| Compound | Space group | System | Theory | Remark | Result |
|---|---|---|---|---|---|
| hexagonal Zr6SnBi2 | P-62m | - | SOGGA | - | calculated band gap 0.00 eV |
| FeCo3Pt4 | I4/mmm | Ir substituting for Co (next to 4 Co and 8 Pt), 1 in 12 | PBEsol | doubtful | net spin moment of the cell 37.87 μB |
| hexagonal Sr2NiZn2P3 | P6_3/mmc | point defect Zr_Sr, site fraction 1/12 | PBEsol | - | substitution energy 0.16 eV |
| orthorhombic SrLa3Ti4O12 | Pmm2 | point defect V_La^× (site 1 of 3), 40-atom supercell, referenced to the pure elements | r2SCAN | - | defect formation energy 2.51 eV |